First-principles data

At the PBEsol level, Ga₂AlAs₃ [No. 119] shows a density of 4.750 g/cm³, a mean distance to the nearest neighbour of 2.455 Å, a lattice constant a of 4.015 Å, a lattice constant c of 16.97 Å and a mean distance from the Ga site to its 4 nearest neighbours of 2.455 Å.
At the GFN1-xTB (tight binding) level, zinc-blende GaAs [F-43m] (+2.4% uniaxial strain along [110]) shows a lowest optical phonon at the zone centre (negative if imaginary) of 202.6 cm⁻¹.
At the PBEsol level, cubic BAs (under biaxial strain of +1.6% in the (111) plane) shows a bulk modulus of 125 GPa. Measurements on unstrained BAs (cubic, F-43m) find a bulk modulus of 148 GPa.
According to LDA, Be2TeS [P-4m2] has a bulk modulus of 79 GPa.
At the PBEsol level, Ti3AlGe [Pm-3m] shows a Drude plasma energy (mean over directions) of 2.345 eV, a resistivity times mean free path, ρλ (mean over directions) of 18.21 10⁻¹⁶ Ω m² and a Poisson's ratio (Hill average) of 0.307.
At the PBEsol level, NaTl-type LiGa (-3% (001) biaxial strain, out-of-plane dimension fixed) (remark: doubtful) shows a resistivity from phonons at 300 K (in the basal plane) of 36.37 μΩ cm, a resistivity from phonons at 300 K (along c) of 34.27 μΩ cm, an electron-phonon coupling constant λ of 0.256 and an electrons' mean free path at 300 K of 23.25 nm.
According to PBEsol, InAl₂P₂As [No. 119] (under biaxial strain of +1.5% in the (001) plane) has an energy relative to the unstrained cell of 3.285 meV/atom and a mean in-plane stress, positive in tension of 1.530 GPa.
According to PBEsol, Sc₂AlN₃ [No. 139] (uniaxial [001] strain of +3%) has a lattice constant a of 3.073 Å, a lattice constant c of 13.35 Å, a density of 4.186 g/cm³, a mean distance to the nearest neighbour of 2.149 Å, a shortest distance from Sc to its first shell of neighbours of 2.163 Å and a longest distance from Sc to its first shell of neighbours of 2.377 Å.
According to MACE-MPA-0 (machine-learned potential), K [Im-3m] (+2% uniaxial strain along [110]) has an energy relative to the unstrained cell of 0.335 meV/atom and a uniaxial stress, positive in tension of 0.074 GPa.
According to PBE, KMgBi [No. 129] (remark: doubtful) has a hole mass (harmonic mean over directions) of 0.152 m_e.
According to LDA, CsCl-type TiRu (under biaxial strain of +2% in the (110) plane) has a density of states within about 0.2 eV of the Fermi level of 0.267 states/eV per atom, a mean Fermi velocity of 7.048 10⁵ m/s, a Drude plasma energy (mean over directions) of 4.904 eV and a resistivity times mean free path, ρλ (mean over directions) of 14.51 10⁻¹⁶ Ω m².
According to PBEsol, SrCa₂NBi [No. 123] has a bulk modulus of 55 GPa.
According to PBEsol, Ca₃Pb [No. 221] has a density of 4.364 g/cm³, a mean distance to the nearest neighbour of 3.532 Å, a lattice constant a of 4.995 Å, a mean distance from Ca to its 12 nearest neighbours of 3.532 Å and a mean distance from Pb to its 12 nearest neighbours of 3.532 Å.
According to LDA, BaSr₃Te₄ [No. 221] has an energy of mixing from BaTe and SrTe in the Fm-3m structure of 20.64 meV/atom.
According to PBEsol, HfAlCN [No. 156] (remark: without LO-TO splitting) has a highest zone-center phonon of 660 cm⁻¹.
At the PBEsol level, Al₄Sb₃As [No. 160] shows an elastic constant C13 of 31.32 GPa, an elastic constant C33 of 110.7 GPa, an elastic constant C44 of 26.88 GPa, a Poisson's ratio (Hill average) of 0.273, a Vickers hardness (empirical estimate) of 4.591 GPa and a longitudinal speed of sound in a polycrystal of 4.870 km/s.